Computed values

* Ba3Mg2In7 [C2/m], neutral In vacancy (7-fold site), 36-site supercell: vdW-DF2 DOS within ~0.4 eV of EF 0.503 states/eV per atom
* PtNi4 [I4/m]: PBEsol+SOC net magnetic moment μ 0.56 μ_B/atom
* RuCo2CuAl4 [C2/m]: r2SCAN+rVV10 DOS within ~0.4 eV of EF 0.348 states/eV per atom
* Ba3Mg4Zn2Sb6 [P31m]: r2SCAN formation energy per atom -0.84 eV/atom